Calculated properties

Within harmonic transition-state theory on rev-vdW-DF2, the decomposition of chemisorbed or physisorbed CH2C(C)CH2 to surface-bound CH2C(C)CH and H on Al/Ru-terminated RuAl(110) (remark: this method missed its lab check on barriers) is found to have a log₁₀ of the forward rate constant k_f (s⁻¹) at 200 °C of 7.3, a log₁₀ of the forward rate constant k_f (s⁻¹) at 300 °C of 8.3, a log₁₀ of the forward rate constant k_f (s⁻¹) at 400 °C of 9.0 and a log10 of the reverse rate coefficient in s⁻¹ per surface site at 300 °C, for unit coverages of the reacting species of 7.1.
Within harmonic transition-state theory on r2SCAN+rVV10//rev-vdW-DF2, H loss from SiH3N(C(CH3)(NCH(CH3)2))(CH(CH3)2)* to give SiH2N(C(CH3)(NCH(CH3)2))(CH(CH3)2)* + H* on NiSi(111) (Ni/Si-terminated) (remark: the same calculation in rev-vdW-DF2 missed its lab check on barriers; a lower, chelated state may have been missed) is found to have a log₁₀ of the forward rate constant k_f (s⁻¹) at 200 °C of 11.0, a log₁₀ of the forward rate constant k_f (s⁻¹) at 300 °C of 11.3 and a log₁₀ of the forward rate constant k_f (s⁻¹) at 400 °C of 11.5.
the reaction CH3C(CH2)N* → CH3CN* + CH2* on Si-terminated CoSi2(111) precovered with 16.1 Si per nm² (1.12 nm² cell) was studied in harmonic transition-state theory on rev-vdW-DF2 (remark: this method missed its lab check on clean surfaces' barriers), where its log₁₀ of the forward rate constant k_f (s⁻¹) at 200 °C equals -6.1, its log₁₀ of the forward rate constant k_f (s⁻¹) at 300 °C equals -2.7, its log₁₀ of the forward rate constant k_f (s⁻¹) at 400 °C equals -0.4 and its log10 of the reverse rate coefficient in s⁻¹ per surface site at 300 °C, for unit coverages of the reacting species equals 8.6.
Within harmonic transition-state theory on optB88-vdW//rev-vdW-DF2, cyclo[CCHCHCHCHCH]_ad + O_ad → cyclo[CCCHCHCHCH]_ad + OH_ad on the (100) surface of Rh (remark: the same calculation in rev-vdW-DF2 missed its lab check on barriers) is found to have a log10 of the forward rate coefficient in s⁻¹ per surface site at 200 °C, for unit coverages of the reactants of 3.9, a log10 of the forward rate coefficient in s⁻¹ per surface site at 300 °C, for unit coverages of the reactants of 5.4, a log10 of the forward rate coefficient in s⁻¹ per surface site at 400 °C, for unit coverages of the reactants of 6.5 and a log10 of the reverse rate coefficient in s⁻¹ per surface site at 300 °C, for unit coverages of the reacting species of 4.3.
Within harmonic transition-state theory on RPBE//rev-vdW-DF2, CH3CH(CH3)OH* → CH3C(CH3)OH* + H* on Mo(110) precovered with 10.7 O/nm² (lateral cell area: 1.12 nm²) (remark: the layer has a lower arrangement that the search missed; may be too fast, as any rise to the separated fragments isn't counted) is found to have a log₁₀ of the forward rate constant k_f (s⁻¹) at 200 °C of -4.8, a log₁₀ of the forward rate constant k_f (s⁻¹) at 300 °C of -1.8 and a log₁₀ of the forward rate constant k_f (s⁻¹) at 400 °C of 0.3.
Within harmonic transition-state theory on r2SCAN+rVV10//rev-vdW-DF2, the reaction RuCp2* → Ru(cyclo[CCHCHCHCH])(Cp)* + H* on Ru(10-15) precovered with 8.9 NH per nm² (lateral cell area: 1.69 nm²) (remark: the same calculation in rev-vdW-DF2 missed its lab check on clean surfaces' barriers; may be too fast, as any rise to the separated fragments isn't counted) is found to have a log₁₀ of the forward rate constant k_f (s⁻¹) at 200 °C of 7.2, a log₁₀ of the forward rate constant k_f (s⁻¹) at 300 °C of 8.2 and a log₁₀ of the forward rate constant k_f (s⁻¹) at 400 °C of 8.8.
the elementary step HCHO* → CH2* + O* on the Si-terminated (210) surface of HfSi (cell with b < c < a) was studied in harmonic transition-state theory on r2SCAN+rVV10//rev-vdW-DF2 (remark: the same calculation in rev-vdW-DF2 missed its lab check on barriers), where its log₁₀ of the forward rate constant k_f (s⁻¹) at 200 °C equals 4.8, its log₁₀ of the forward rate constant k_f (s⁻¹) at 300 °C equals 6.3, its log₁₀ of the forward rate constant k_f (s⁻¹) at 400 °C equals 7.4, its log10 of the reverse rate coefficient in s⁻¹ per surface site at 300 °C, for unit coverages of the reacting species equals -9.6 and its log10 of the reactive sticking probability at 300 °C equals 0.0.
RhF6(ads) → RhF5(ads) + F(ads) on Si-terminated RhSi(011), MnP structure with axes b < a < c, at an I precoverage of 7.6 nm⁻² (lateral cell area: 1.58 nm²) was studied in harmonic transition-state theory on optB88-vdW//rev-vdW-DF2 (remark: the same calculation in rev-vdW-DF2 missed its lab check on clean surfaces' barriers; the layer rearranges into a higher form than its reference, and a lower one may exist; may be too fast, as any rise to the separated fragments isn't counted), where its log₁₀ of the forward rate constant k_f (s⁻¹) at 200 °C equals 9.8, its log₁₀ of the forward rate constant k_f (s⁻¹) at 300 °C equals 10.3 and its log₁₀ of the forward rate constant k_f (s⁻¹) at 400 °C equals 10.6.
Within harmonic transition-state theory on rev-vdW-DF2, the reaction Ir(acac)3* → Ir(acac)2* + acac* on Ir(111) precovered with 3.1 C2H5 per nm² (1.61 nm² cell, acac: acetylacetonate) (remark: this method missed its lab check on clean surfaces' barriers; DFT didn't follow the whole path; may be too fast, as any rise to the separated fragments isn't counted) is found to have a log₁₀ of the forward rate constant k_f (s⁻¹) at 200 °C of -3.9, a log₁₀ of the forward rate constant k_f (s⁻¹) at 300 °C of -1.0 and a log₁₀ of the forward rate constant k_f (s⁻¹) at 400 °C of 1.0.
dissociation of adsorbed AlF2I into AlF2* and I* on Al-terminated ZrAl3(110) (D0₂₃ structure) was studied in harmonic transition-state theory on RPBE//rev-vdW-DF2, where its log₁₀ of the forward rate constant k_f (s⁻¹) at 200 °C equals 12.2, its log₁₀ of the forward rate constant k_f (s⁻¹) at 300 °C equals 12.3, its log₁₀ of the forward rate constant k_f (s⁻¹) at 400 °C equals 12.4, its log10 of the reverse rate coefficient in s⁻¹ per surface site at 300 °C, for unit coverages of the reacting species equals 10.9 and its log10 of the reactive sticking probability at 300 °C equals 0.0.
Within harmonic transition-state theory on optB88-vdW//rev-vdW-DF2, the reaction Hf(HCl)(NH)Cl3* → Hf(NH)Cl3* + HCl* on Hf/N-terminated HfN(100) (remark: the same calculation in rev-vdW-DF2 missed its lab check on barriers; freeing the products takes more than this barrier; only an estimate, as no saddle converged; a reactant or product has no intact minimum) is found to have a log₁₀ of the forward rate constant k_f (s⁻¹) at 200 °C of 9.6, a log₁₀ of the forward rate constant k_f (s⁻¹) at 300 °C of 10.0 and a log₁₀ of the forward rate constant k_f (s⁻¹) at 400 °C of 10.4.
the reaction Al(CH3CH(CH2)CH3)2(EtCp)* → Al(CH3CH(CH2)CH3)2* + (EtCp)* on Al-terminated Ni2Al3(10-11) was studied in harmonic transition-state theory on r2SCAN+rVV10//rev-vdW-DF2 (remark: the same calculation in rev-vdW-DF2 missed its lab check on barriers; an adsorbate's ring lies on the surface, and has nearly left its metal), where its log₁₀ of the forward rate constant k_f (s⁻¹) at 200 °C equals 10.1, its log₁₀ of the forward rate constant k_f (s⁻¹) at 300 °C equals 10.6 and its log₁₀ of the forward rate constant k_f (s⁻¹) at 400 °C equals 10.9.
the reaction TiCpCl3* → TiCl3* + (Cp)* on Si-terminated C54-TiSi2(111) precovered with 8.8 Si per nm² (lateral cell area: 1.36 nm²) was studied in harmonic transition-state theory on RPBE//rev-vdW-DF2 (remark: may be too fast, as any rise to the separated fragments isn't counted; the reactant is unbound in this method, so this means little), where its log₁₀ of the forward rate constant k_f (s⁻¹) at 200 °C equals -9.8, its log₁₀ of the forward rate constant k_f (s⁻¹) at 300 °C equals -6.0 and its log₁₀ of the forward rate constant k_f (s⁻¹) at 400 °C equals -3.2.
the reaction Ti(N(CH3)2)2Cl2* → Ti(N(CH3)2)2Cl* + Cl* on Al-terminated γ-TiAl(110) precovered with 17.5 Al per nm² (lateral cell area: 1.37 nm²) was studied in harmonic transition-state theory on r2SCAN+rVV10//rev-vdW-DF2 (remark: the same calculation in rev-vdW-DF2 missed its lab check on clean surfaces' barriers; the energy of spin polarization is rev-vdW-DF2's; the slab's lower magnetic state isn't used; may be too fast, as any rise to the separated fragments isn't counted), where its log₁₀ of the forward rate constant k_f (s⁻¹) at 200 °C equals 9.9, its log₁₀ of the forward rate constant k_f (s⁻¹) at 300 °C equals 10.5, its log₁₀ of the forward rate constant k_f (s⁻¹) at 400 °C equals 10.9 and its log10 of the reactive sticking probability at 300 °C equals 0.0.
Within harmonic transition-state theory on rev-vdW-DF2, the reaction CH2CHCH2* → CH2CHCH* + H* on Ni-terminated δ-Ni2Si(100) (axes b < a < c) precovered with 11.5 Si per nm² (1.05 nm² cell) (remark: this method missed its lab check on clean surfaces' barriers; the surface itself rearranges; the barrier may be too high, as the path starts above the reactants' lowest state) is found to have a log₁₀ of the forward rate constant k_f (s⁻¹) at 200 °C of -0.3, a log₁₀ of the forward rate constant k_f (s⁻¹) at 300 °C of 2.1 and a log₁₀ of the forward rate constant k_f (s⁻¹) at 400 °C of 3.9.
Within harmonic transition-state theory on rev-vdW-DF2, cleavage of hydrogen from surface-bound CH2OH, with CHOH and H both staying adsorbed, on NiAl(100) terminated by aluminum (remark: this method missed its lab check on barriers) is found to have a log₁₀ of the forward rate constant k_f (s⁻¹) at 200 °C of -1.0, a log₁₀ of the forward rate constant k_f (s⁻¹) at 300 °C of 1.6, a log₁₀ of the forward rate constant k_f (s⁻¹) at 400 °C of 3.3 and a log10 of the reverse rate coefficient in s⁻¹ per surface site at 300 °C, for unit coverages of the reacting species of 2.9.
the reaction SiH3N(CH3)2* → N(CH3)2* + SiH3* on Sc/Si-terminated ScSi(010) (axes c < a < b) was studied in harmonic transition-state theory on optB88-vdW//rev-vdW-DF2 (remark: the same calculation in rev-vdW-DF2 missed its lab check on barriers; the saddle has no imaginary mode on a rigid slab), where its log₁₀ of the forward rate constant k_f (s⁻¹) at 200 °C equals 11.9, its log₁₀ of the forward rate constant k_f (s⁻¹) at 300 °C equals 12.4, its log₁₀ of the forward rate constant k_f (s⁻¹) at 400 °C equals 12.7, its log10 of the reverse rate coefficient in s⁻¹ per surface site at 300 °C, for unit coverages of the reacting species equals 7.7 and its log10 of the reactive sticking probability at 300 °C equals 0.0.
Within harmonic transition-state theory on rev-vdW-DF2, the step in which adsorbed MoF6 and adsorbed SiCl3 react to give adsorbed MoF5 and adsorbed SiCl3F on Si-terminated Mo5Si3(110) (remark: this method missed its lab check on barriers; further bonds break past the saddle) is found to have a log10 of the forward rate coefficient in s⁻¹ per surface site at 200 °C, for unit coverages of the reactants of -4.0, a log10 of the forward rate coefficient in s⁻¹ per surface site at 300 °C, for unit coverages of the reactants of -1.0, a log10 of the forward rate coefficient in s⁻¹ per surface site at 400 °C, for unit coverages of the reactants of 1.1 and a log10 of the reverse rate coefficient in s⁻¹ per surface site at 300 °C, for unit coverages of the reacting species of -6.2.
SiBr3(ads) → SiBr2(ads) + Br(ads) on tetragonal MoSi2(110) (Mo/Si termination) was studied in harmonic transition-state theory on optB88-vdW//rev-vdW-DF2 (remark: the same calculation in rev-vdW-DF2 missed its lab check on barriers), where its log₁₀ of the forward rate constant k_f (s⁻¹) at 200 °C equals 11.4, its log₁₀ of the forward rate constant k_f (s⁻¹) at 300 °C equals 11.5, its log₁₀ of the forward rate constant k_f (s⁻¹) at 400 °C equals 11.7 and its log10 of the reverse rate coefficient in s⁻¹ per surface site at 300 °C, for unit coverages of the reacting species equals 7.4.
Ni(CH2CHCH2)2* → Ni(CH2CHCH2)(CH2CCH2)* + H* on Ni-precovered, Si-terminated NiSi2(111) (15.6 Ni/nm²) (lateral cell area: 1.15 nm²) was studied in harmonic transition-state theory on optB88-vdW//rev-vdW-DF2 (remark: the same calculation in rev-vdW-DF2 missed its lab check on clean surfaces' barriers; an adsorbed state may be short-lived; may be too fast, as any rise to the separated fragments isn't counted), where its log₁₀ of the forward rate constant k_f (s⁻¹) at 200 °C equals 4.0, its log₁₀ of the forward rate constant k_f (s⁻¹) at 300 °C equals 5.5 and its log₁₀ of the forward rate constant k_f (s⁻¹) at 400 °C equals 6.6.
Within harmonic transition-state theory on rev-vdW-DF2, the elementary step CH2NCCH* → CHCN* + CH2* over Al/Cu-terminated CuAl2(101) (θ phase) (remark: this method missed its lab check on barriers) is found to have a log₁₀ of the forward rate constant k_f (s⁻¹) at 200 °C of 2.8, a log₁₀ of the forward rate constant k_f (s⁻¹) at 300 °C of 4.7, a log₁₀ of the forward rate constant k_f (s⁻¹) at 400 °C of 6.0, a log10 of the reverse rate coefficient in s⁻¹ per surface site at 300 °C, for unit coverages of the reacting species of -0.9 and a log10 of the reactive sticking probability at 300 °C of 0.0.
the loss of one H atom from adsorbed CCHCHCHO to the Pt(111) surface, leaving CCHCHCO* and H* was studied in harmonic transition-state theory on rev-vdW-DF2 (remark: this method missed its lab check on barriers), where its log₁₀ of the forward rate constant k_f (s⁻¹) at 200 °C equals 9.7, its log₁₀ of the forward rate constant k_f (s⁻¹) at 300 °C equals 10.3, its log₁₀ of the forward rate constant k_f (s⁻¹) at 400 °C equals 10.8 and its log10 of the reverse rate coefficient in s⁻¹ per surface site at 300 °C, for unit coverages of the reacting species equals 4.4.
SiCl4* → SiCl3* + Cl* on F-precovered, Si-terminated TaSi2(10-12) (15.7 F/nm²) (lateral cell area: 1.53 nm²) was studied in harmonic transition-state theory on optB88-vdW//rev-vdW-DF2 (remark: the same calculation in rev-vdW-DF2 missed its lab check on clean surfaces' barriers; the surface itself rearranges; the layer rearranges into a lower form than its reference; the layer has a lower arrangement that the search missed; the barrier may be far too high, as the path may not begin at the reactant's lowest pose; counts from the reactant's rearranged layer; the top may be too high, as its layer is in a higher form than the reactant's; the search may have missed a lower arrangement of the layer; may include a further rebuilding of the surface; may be too fast, as any rise to the separated fragments isn't counted), where its log₁₀ of the forward rate constant k_f (s⁻¹) at 200 °C equals -9.6, its log₁₀ of the forward rate constant k_f (s⁻¹) at 300 °C equals -5.8 and its log₁₀ of the forward rate constant k_f (s⁻¹) at 400 °C equals -3.2.